Calculated properties

ScTeI (Pmmn, orthorhombic), atomically thin sheet, 1 layer
functional: r²SCAN+D3(BJ)
electron affinity (EA): 4.4 eV

orthorhombic vanadium pentoxide (Pmmn, orthorhombic), (100) surface, 8.8 Å film
functional: DFT-LDA
electron affinity (EA): 6.0 eV
experiment: V2O5 (Pmmn): electron affinity 6.46 eV